Calculations on InAl5PAs5 (P3m1) with GGA-PBEsol yield a V/N of 23.3 Å³/atom. With GGA-PBEsol, we obtain for ZrHfSi4C6 (Cm) a directionally averaged hole effective mass (harmonic mean) of 0.857 m0. With r2SCAN meta-GGA, we obtain for AlGaZnS4 (I-4) (under 0.5 GPa) an electron band mass of 0.29 m0. With optB86b-vdW, we obtain for PbCu7 (I4/mmm) (remark: doubtful: it includes the strain energy of another functional's geometry) a formation enthalpy of 0.15 eV per atom. With GGA-PBEsol, we obtain for CaRb2Br4 (I4/mmm) a compression modulus of 17 GPa. Calculations on BaHgCu2P2 (P-3m1) with rSCAN (remark: doubtful: it includes the strain energy of another functional's geometry) yield a formation enthalpy of -0.33 eV per atom. With rVV10, we obtain for CSe2 (P42/mnm) a V/N of 29.5 Å³/atom. With r2SCAN meta-GGA, we obtain for CrCu3 (I4/mmm) (remark: not the ground state) a mean density of states in a window of roughly ±0.2 eV centred on E_F of 0.311 states/eV per atom, a spin polarisation of the electronic states near the Fermi level of 5.94 % and a maximum atom-resolved spin moment of 3.629 μB.